Computed values

We ran r2SCAN on Li on the Mg site (site 1 of 2) in orthorhombic Mg₃VO₄ (Cmmm, No. 65) (1-in-12 replacement) and found that its computed max. energy gap near E_F is 2.129 eV and its computed electronic gap between occupied and empty levels is 0.000 eV.
When K2AuAsS4 (P21/m) is calculated with HSEsol, the computed max. energy gap near E_F is 1.832 eV and the computed electronic gap between occupied and empty levels is 1.832 eV.